Computed values

## trigonal HfPd<sub>2</sub>Te<sub>6</sub> (hafnium palladium telluride) (P-3m1), tellurium-site iodine (ITe) (site 2 of 3), sublattice concentration 1/24
HSE06+D3(BJ) results
mean density of states in a window of roughly ±0.4 eV centred on E<sub>F</sub>: 0.376 states/eV per atom

## chalcopyrite BCuS<sub>2</sub>, copper-site gold (AuCu), sublattice concentration 1/8
PET-OMat-S (machine-learned potential) results
ΔE<sub>sub</sub>: 1.4 eV

## intermetallic NbPd, (100)-oriented film, thickness t ≈ 9 Å (ordered-cell indices), V substitution at the outermost Nb sites
HSEsol results
theoretical E<sub>g</sub>: 0.0 eV

## monoclinic intermetallic CsRb<sub>3</sub>Cd<sub>2</sub>Sn<sub>2</sub> (Pm), neutral vacancy on the tin sublattice (VSn) (8-fold site), 32 atoms/cell
vdW-DF-C09 results
theoretical maximum gap around the Fermi energy: 0.256 eV
theoretical energy gap between occupied and unoccupied states: 0.000 eV

## HfTa2Mn3 (P4/mmm), (110) surface, 6.5 Å film
DFT-PBEsol results
magnetic moment: 0.5 μ_B/atom

## cubic IrPTe (P2<sub>1</sub>3), (001) slab, slab thickness = 12.0 Å
HISS results
EA: 4.4 eV

## tetragonal intermetallic Pd<sub>4</sub>Ag<sub>5</sub> (I4/mmm), (001) slab, slab thickness = 6.0 Å
DFT-HSE06 results
remark: doubtful
mean density of states in a window of roughly ±0.2 eV centred on E<sub>F</sub>: 0.257 states/eV per atom

## orthorhombic intermetallic Ca<sub>2</sub>PtAu (Amm2), (010) slab, slab thickness = 5.8 Å
MVS results
mean density of states in a window of roughly ±0.2 eV centred on E<sub>F</sub>: 0.367 states/eV per atom

## trigonal intermetallic Hf<sub>2</sub>Ni<sub>4</sub>ZnIn (P-3m1), (10-10) slab, slab thickness = 3.6 Å
DFT-HSE06 results
theoretical E<sub>g</sub>: 0.0 eV

## tetragonal Ti<sub>6</sub>Ga<sub>2</sub>C (titanium gallium carbide) (P4/mmm), titanium-site tungsten (WTi) (12-fold site), sublattice concentration 1/24
HISS results
mean density of states in a window of roughly ±0.4 eV centred on E<sub>F</sub>: 0.575 states/eV per atom

## KNaSr2Cl6 (R3), Rb substituting for K, 1 in 4
RS-DDH results
theoretical maximum gap around the Fermi energy: 8.635 eV
theoretical energy gap between occupied and unoccupied states: 8.635 eV

## TiCu3S4 (I-42m), neutral Ti vacancy, 32-atom cell
DFT-HSE06 results
mean density of states in a window of roughly ±0.4 eV centred on E<sub>F</sub>: 0.546 states/eV per atom

## tetragonal S<sub>4</sub>SeZn<sub>5</sub> (I-4m2), (100) slab, slab thickness = 3.8 Å
DFT-r2SCAN results
EA: 3.0 eV

## monoclinic Pd<sub>3</sub>AgTe (palladium silver telluride) (P2<sub>1</sub>/m)
r2SCAN+SOC results
remark: doubtful: it includes the strain energy of another functional's geometry
E<sub>form</sub>: -0.2 eV/atom

## ScAuAg (P4/nmm), (100) surface, 5.3 Å film
mTASK results
mean density of states in a window of roughly ±0.2 eV centred on E<sub>F</sub>: 0.573 states/eV per atom

## PuBr3-type Br<sub>3</sub>Nd, freestanding sheet, 2L
rVV10 results
remark: doubtful
theoretical E<sub>g</sub>: 0.6 eV